Simulation summary

- ordered ScMg0.25Zn0.75 (space group P4/mmm): r2SCAN interband ε2 (3 eV) 9.2, interband ε2 (5 eV) 8.2
- HgCu2SiSe4 (space group I-42m): r2SCAN electron mass (in the ab plane) 0.077 m_e, electron mass (along c) 0.075 m_e
- Ru2CaRbO8 (space group P-3m1): r2SCAN theoretical band gap 0.00 eV
- Zn3Cu2V (space group P4/mmm): r2SCAN elastic constant (C11) 207 GPa, elastic constant (C12) 63.5 GPa, elastic constant (C13) 110 GPa, elastic constant (C33) 180 GPa, elastic constant (C44) 108 GPa, elastic constant (C66) 31.9 GPa